Computed values

compound  space group  case  theory  remark  calculated E_gap [eV]  measured
Ag5Al  Cmmm, orthorhombic  lattice fixed to that of Pt5Al  HSE06  -  0.0  -
BaCoZn3  Pm-3m, cubic  -  OFR2  -  0.0  -
VMo7  P4/mmm, tetragonal  -  r²SCAN  -  0.0  -
Mn2Ni5Si  Pbam, orthorhombic  -  vdW-DF2  -  0.0  -
Y2ScNbO7  Cmcm, orthorhombic  -  r²SCAN  -  3.3  -
ordered K2CuAs0.5Sb0.5  Amm2, orthorhombic  uniaxial ε_[100] = -3%, ε⊥ = 0  LDA  -  1.0  -
InBPAs  R3m, rhombohedral  -  M06-SX  -  0.0  -
sodium tetraselenophosphate  Pmn2_1, orthorhombic  lattice fixed to that of Ag3PSe4  r²SCAN  -  1.8  -
YSc2GaN4  Cm, monoclinic  lattice fixed to that of YSc2InN4  HSE06  -  1.7  -
Ba2ScBiPb2O9  Cmmm, orthorhombic  -  revTPSS  -  1.0  -
Tl2CuAuI6  I4/mmm, tetragonal  -  HSE06  doubtful: two programs disagree under PBEsol  1.1  -
InSiS3  P-31m, trigonal  -  DD-r²SCANH  -  2.6  -
Cd2Ge3O8  C2/m, monoclinic  -  RS-DDH  -  4.1  -
MnFeNi4Ga2  P4/mmm  +2% uniaxial strain along [001]  HISS  doubtful: it relaxed to a cell whose proportions differ from the given one's by over 8%  0.0  -
MgAl2GeO6  P-3m1  -0.8% biaxial strain in the (0001) plane  GW (G0W0@HSE06)  -  3.5  -
MnAl6  Cmcm  -2.4% uniaxial strain along [010]  PBEsol  -  0.0  unstrained MnAl6 (Cmcm): band gap = 0 eV (metallic, no gap)